r2SCAN meta-GGA gives the F–vacancy complex in hexagonal Os (osmium) (space group No. 194) (remark: not checked against measurements) a base-10 logarithm of the number of vacancies per host atom needed to bind half of the fluorine atoms at 100 °C of -72.6, a base-10 logarithm of the number of vacancies per host atom needed to bind half of the fluorine atoms at 400 °C of -40.6 and a base-10 logarithm of the number of vacancies per host atom needed to bind half of the fluorine atoms at 800 °C of -25.7.